DFT results

Compound & System & Functional & Remark & ¹⁷O quadrupole coupling C_Q (eQV_zz/h) [MHz] \\
\hline
amorphous InGaZnO4 quenched at 270 K/ps & O atom (bonded to 1 In and 3 Zn; 2.66 Å from the defect) at an O vacancy holding two H (charge 0; as two H on metals; the missing O was bonded to 2 In and 1 Ga; nearest metals Ga at 1.8 Å, In at 2.3 Å, Zn at 2.8 Å, In at 2.9 Å and Zn at 3.5 Å) & LAK on r²SCAN geometries & such values missed their lab check; a learned potential made the glass; includes a lasting rearrangement of the glass & 2.12 \\